DFT results

* fluorinated β-Ga₂O₃ (010) surface with an F coverage of 11.6 nm⁻², ligand transfer F* + B(NMe2)3 → NMe2* + BF(NMe2)2, which hands NMe2 to a top Ga atom (originally bonded to 3 F and 2 O), 1.37 nm² cell: r²SCAN+rVV10 (remark: the surface is metastable, as it has a lower form) nitrogen-gallium distance in the transition-state geometry, for the bond that forms 1.90 Å, boron-fluorine distance in the transition-state geometry, for the bond that forms 1.50 Å, B-N separation at the saddle point (bond broken in the reaction) 2.45 Å, F–Ga distance at the saddle point, shorter of two bonds broken by the reaction 1.89 Å, F-Ga distance at the transition state, a bond that the reaction breaks, longer of two 2.99 Å, minimum possible magnitude of the TS imaginary frequency 92 cm-1